Computed values

We ran a photodiode's simulation (drift-diffusion, with HSE06's gap and AMSET on r²SCAN's bands) on Zn₃TeSe₂ (space group Cc) and found that its PD bandwidth is 23.97 GHz, its η × f_3dB is 15.54 GHz, its photodiode saturation current density is 6709.5 A/cm² and its quantum efficiency under 580 nm illumination is 65 %.
When VS (space group P6₃/mmc) (temperature: 300, mass of: S, mass: 139.0) is calculated with Boltzmann equation in r²SCAN, with S's mass set to 139 (remark: without scattering by spins), the κ_l,avg (300 K, BTE, r2SCAN, mass of one element modified) is 18.07 W/m·K, the largest principal value of the r2SCAN BTE lattice thermal conductivity tensor at 300 K with the mass of one element artificially altered is 23.82 W/m·K, the smallest principal component of the lattice thermal conductivity tensor at 300 K from the Boltzmann transport equation with r²SCAN and a modified mass for one element is 14.79 W/m·K, the lattice thermal conductivity anisotropy κ_max/κ_min at 300 K with one element's mass changed (BTE, r2SCAN) is 1.61, the isotopically pure average lattice thermal conductivity at 300 K (r2SCAN, BTE, one element's mass changed) is 18.62 W/m·K and the a-axis lattice thermal conductivity κ_lat at 300 K with mass substitution on one element (r2SCAN, phonon BTE) is 14.79 W/m·K.
When Hf₂ZnAl₃ (space group R3̄m) is calculated with Meep, on r²SCAN, the image contrast of the mask's dense lines is 91.9 % and the two-pitch best-focus delta of the mask is 10.5 nm.
When CaScBi (space group P4/nmm) (wavelength: 633, thickness: 10) is calculated with r²SCAN, the b* is -6, the metric chroma (C*) is 8, the flat-surface solar absorptance is 63 %, the T_vis (daylight, 10 nm thick film) is 45 %, the width of the hyperbolic energy window is 0.03 eV and the polarization contrast in reflectance at 633 nm is 10 points.
We ran r²SCAN, with independent particles on Sc2Os5B4 (space group Pbam) (gap: HSE06) and found that its thickness for OD 3 at 193 nm is 41 nm, its 193 nm refractive index (RI) of the film is 2.16 and its k_film(193 nm) is 2.54.
When NiSO₄ (space group Pnma) (temperature: 300) is calculated with HSE06, the Γ_4ph/Γ_total of heat-carrying modes (300 K, BTE, HSE06) is 16.7 % and the κ-weighted median phonon MFP (HSE06, BTE, 300 K) is 9.3 nm.
Experimentally, CaSnO3 (Pnma) has a density of 5.572 g/cm³ (perovskite type, X-ray cell volume). We ran r²SCAN on perovskite CaSnO₃ and found that its density is 5.55 g/cm³, its E_compound − E_competing phases is -24 meV/atom and its energy of cohesion is 5.27 eV/atom.
We ran r²SCAN on the (010) surface of LuMoO4 (space group C2/c) and found that its work function is 4.53 eV.